Simulation summary

Crystal, Space group, Case, Method, Remark, Result
TiTaRuCo, P4mm, -, DFT-LDA, -, DOS within ~0.2 eV of EF 1.104 states/eV per atom; Fermi velocity averaged over the Fermi surface 3.024 10⁵ m/s; max. atomic spin moment ms 0.000 μB
Li2VOsO6, "R3, #146", on the lattice of Li2NbOsO6, DFT (PBE), -, DOS within ~0.2 eV of EF 0.545 states/eV per atom
Zr2MoRu3Si3, "Amm2, #38", -, rev-vdW-DF2, "doubtful: the average over energy may be far from the value at the Fermi level itself, and can even change the other way", DOS within ~0.2 eV of EF 0.587 states/eV per atom
BiFeO3 (bismuth ferrite), "R3c, #161", no spin, r2SCAN meta-GGA, -, DOS within ~0.2 eV of EF 0.828 states/eV per atom
Ti2SSe2Te, "P3m1, #156", +1.5% biaxial strain in the (0001) plane, optB88-vdW, doubtful, DOS within ~0.2 eV of EF 0.522 states/eV per atom
Ru2Rh, "C2/c, #15", "+2.4% uniaxial strain along [001], other dimensions held", rVV10, -, DOS within ~0.2 eV of EF 0.934 states/eV per atom
TiIrCo2, "P4/mmm, #123", +1% biaxial strain in the (110) plane, r2SCAN meta-GGA, -, DOS within ~0.2 eV of EF 0.979 states/eV per atom; Fermi velocity averaged over the Fermi surface 3.122 10⁵ m/s; energy difference ΔE with respect to the unstrained lattice 3.681 meV/atom; avg. in-plane stress (+ = tension) 5.109 GPa
CuSnO2, "P4mm, #99", -, DFT-LDA, doubtful, DOS within ~0.2 eV of EF 0.425 states/eV per atom; Fermi velocity averaged over the Fermi surface 3.343 10⁵ m/s
fluorite-type platinum dialuminide, -, -, DFT (PBE), -, DOS within ~0.2 eV of EF 0.399 states/eV per atom; Fermi velocity averaged over the Fermi surface 9.964 10⁵ m/s; modulus of rigidity (Hill average) 37.77 GPa; Hill-averaged Young's modulus 103.0 GPa; c11 169.3 GPa; c12 103.3 GPa
MoReTe4, "R3m, #160", -, DFT-LDA, -, DOS within ~0.2 eV of EF 0.660 states/eV per atom
HfV3N4, "Cmmm, #65", on the lattice of HfTi3N4, vdW-DF-C09, doubtful, DOS within ~0.2 eV of EF 0.729 states/eV per atom; spin polarization near EF 36.03 %; max. atomic spin moment ms 0.942 μB
NbWCo4, "F-43m, #216", -, AM05, -, DOS within ~0.2 eV of EF 1.718 states/eV per atom